Computed values

crystal & space group & system & method & remark & surface energy σ [J m⁻²] & lab value \\
\hline
Na4CdOF4 & I4/mmm & (001) surface & r2SCAN & - & 0.37 & - \\
Mn2SnTi & Fm-3m, cubic & (310) surface & r2SCAN & - & 1.49 & - \\
BeTi & Pm-3m, cubic & (111) surface & r2SCAN & - & 2.74 & - \\
alpha-Fe2O3 & R-3c, rhombohedral & (01-12) surface & r2SCAN & - & 1.24 & Fe2O3 (R-3c): mean surface energy 1.357 J/m² \\
Co3Fe4Ni & Im-3m, cubic & (110) surface & r2SCAN & - & 2.40 & - \\
Cu2MgSnS4 & I-4 & (101) surface & r2SCAN+rVV10 & may be polar & 0.73 & - \\
AgCuFe2Te4 & I-4, tetragonal & (102) surface & r2SCAN+rVV10 & - & 0.45 & - \\
HfS4Sr & P21, monoclinic & (011) surface & r2SCAN+rVV10 & may be polar & 0.67 & - \\
Cl12ReTe2 & P-1, triclinic & (110) surface & r2SCAN+rVV10 & - & 0.21 & - \\
Ba3BiO6 & P21/c, monoclinic & (001) surface & r2SCAN & - & 0.28 & - \\
Ca2O4Si & Pbam, orthorhombic & (101) surface & r2SCAN & - & 0.24 & - \\
Ga4SnSb2Se & I-42m & (100) surface & r2SCAN+rVV10 & - & 0.69 & - \\
BFeMg2O5 & Pbam, orthorhombic & (001) surface & r2SCAN+U & - & 1.28 & - \\
SmCoSi2 & Cmcm & (061) surface, no spin & r2SCAN & - & 1.63 & - \\
C2CuF12Fe2GeO4 & P-1, triclinic & (110) surface & r2SCAN+rVV10 & - & 0.45 & - \\
LiLa3HfTiO9 & Pc & (10-2) surface & r2SCAN & - & 1.10 & - \\